Computed values

1. orthorhombic CdCoTi2O6 [Pmc2_1]: PBE+U ΔEf -2.58 eV atom⁻¹
2. monoclinic Ga3AlS6 [Cm]: SevenNet-0 (machine-learned potential) ΔEf -0.70 eV atom⁻¹
3. rhombohedral In2PBi [R3m]: DFT (r2SCAN) ΔEf -0.13 eV atom⁻¹
4. hexagonal WO3 [P6/mmm]: DFT (PBEsol) (remark: doubtful: it includes the strain energy of another functional's geometry) ΔEf -2.19 eV atom⁻¹ [observed: WO3 (P21/c): formation enthalpy = -843.4 kJ/mol]
5. monoclinic Pt3Zn3Ge2 [Pm]: DFT (PBE) (remark: doubtful: it includes the strain energy of another functional's geometry) ΔEf -0.30 eV atom⁻¹
6. monoclinic SnSiS2Se2 [P2/m]: DFT (LDA) (remark: doubtful: it includes the strain energy of another functional's geometry) ΔEf -0.44 eV atom⁻¹
7. monoclinic InCr2VO8 [C2/m]: PBE+U ΔEf -1.82 eV atom⁻¹
8. cubic Bi2O3 [Fd-3m]: MACE-MPA-0+D3(BJ) (machine-learned potential) ΔEf -1.38 eV atom⁻¹ [observed: Bi2O3 (monoclinic, P21/c): formation enthalpy = -574 kJ/mol, or -1.19 eV/atom (298 K)]
9. tetragonal BaFe2PBi [I4mm]: DFT (PBEsol) ΔEf -0.42 eV atom⁻¹
10. monoclinic Ta3TiC4 [C2/m]: DFT (PBE) ΔEf -0.75 eV atom⁻¹
11. trigonal ZrHfS2Se2 [P-3m1]: DFT (PBEsol) (remark: doubtful: it includes the strain energy of another functional's geometry) ΔEf -1.47 eV atom⁻¹
12. hexagonal Zr3Co3Ge2Si [P-6]: MACE-MPA-0 (machine-learned potential) ΔEf -0.70 eV atom⁻¹
13. hexagonal MnHfSi [P6_3/mmc]: MACE-MPA-0 (machine-learned potential) ΔEf -0.48 eV atom⁻¹
14. monoclinic Ni2GeSi [P2_1]: DFT (LDA) (remark: doubtful: it includes the strain energy of another functional's geometry) ΔEf -0.32 eV atom⁻¹
15. Hf2Ti2NbN5 [Imm2]: DFT (PBEsol) ΔEf -1.74 eV atom⁻¹
16. tetragonal Ba3ZrTi2O9 [P4mm]: DFT (r2SCAN) ΔEf -3.50 eV atom⁻¹
17. RuCo2Ni3Si3 [Amm2]: RPBE (remark: doubtful: it includes the strain energy of another functional's geometry) ΔEf -0.37 eV atom⁻¹
18. rhombohedral SnCdSe2 [R-3m]: DFT (r2SCAN) ΔEf -0.52 eV atom⁻¹
19. monoclinic ZrWTe4 [Pc]: PET-MAD-S 1.6 (machine-learned potential) ΔEf -0.27 eV atom⁻¹
20. ZrNb3Mo2C3 [P3m1]: DFT (r2SCAN) ΔEf -0.48 eV atom⁻¹
21. orthorhombic SnGe3O8 [Immm]: DFT (PBEsol) ΔEf -1.75 eV atom⁻¹
22. orthorhombic In2GaSbAs2 [Imm2]: WC ΔEf -0.19 eV atom⁻¹
23. orthorhombic SnSi2O6 [C222]: DFT (r2SCAN) (remark: doubtful: it includes the strain energy of another functional's geometry) ΔEf -2.49 eV atom⁻¹
24. hexagonal NbWO4 [P-6m2]: DFT (PBEsol) (remark: doubtful: it includes the strain energy of another functional's geometry) ΔEf -2.16 eV atom⁻¹